Calculated properties

Within PBEsol+DMFT, SnMo3S7Te (#156) is found to have a largest lasting moment of a d shell in the paramagnet of 0.071 μB and a largest instantaneous moment of a d shell of 1.760 μB.
Within HISS+SOC, K2NiF4-type RuSr2O4 (remark: doubtful) is found to have a calculated band gap of 0.52 eV.
A Cl-for-O substitution (Cl(O)) in quadruple perovskite Cu3Cr4LaO12 (1 out of 24) was studied in r²SCAN (remark: doubtful), where its substitution energy equals 2.53 eV.
Within r²SCAN+SOC, a (10-11) slab of Mg4YCu2 intermetallic (#166) (8.1 Å slab) is found to have a density of states within about 0.2 eV of the Fermi level of 0.548 states/eV per atom.
MgPtSn intermetallic (#189) was studied in PET-OMat-S (machine-learned potential), where its bulk modulus equals 89 GPa.
Within TM, the neutral N vacancy (V(N)) (site 1 of 2) in NiKCsC4N4 (#15) (44-site supercell, all Δμ = 0 relative to the elemental phases) (remark: doubtful: it includes the strain energy of another functional's geometry) is found to have a formation energy of 3.22 eV.
Within HSE, TiVS4 (titanium vanadium sulfide) (#109) is found to have a density of states within about 0.4 eV of the Fermi level of 0.433 states/eV per atom.
Nb3Ru3GeSi2 (P-62m) was studied in PET-MAD-S 1.6 (machine-learned potential), where its formation energy equals -0.60 eV/atom.
A (110) slab of CaScHf2N4 (calcium scandium hafnium nitride) (#74) (4.6 Å slab) was studied in LDA, where its work function equals 1.66 eV.
A (110) slab of Hf4ZrCo5 intermetallic (#123) (8.8 Å slab) was studied in MACE-MPA-0 (machine-learned potential), where its surface energy equals 1.60 J/m2.
Within MACE-MPA-0 (machine-learned potential), RbK2Ag3C6 (rubidium potassium silver carbide) (#12) is found to have a formation energy of 0.27 eV/atom.
Within r²SCAN+SOC, a (001) slab of CsGaSe2 (cesium gallium selenide) (#15) (11.3 Å slab) is found to have an electron affinity of 2.45 eV.
A (001) slab of Al12Si (aluminum silicide) (#204) (11.4 Å slab) was studied in r²SCAN, where its density of states within about 0.2 eV of the Fermi level equals 0.389 states/eV per atom.
Within optB86b-vdW, WMoSi2 (P4mm) (remark: doubtful: it includes the strain energy of another functional's geometry) is found to have a formation energy of -0.31 eV/atom.
Within r²SCAN, YLa5C3Se3 (#8) (remark: doubtful: the cell and its end members may not have kept one structure) is found to have an energy of mixing from Y2CSe and La2CSe in the R-3m structure of 14.14 meV/atom.
A (100) slab of VSn2 intermetallic (#140) (10.0 Å slab) was studied in r²SCAN, where its mean distance to the nearest neighbour equals 2.718 Å, its distance between the film's outermost nuclei equals 8.908 Å and its shortest distance between two atoms equals 2.634 Å.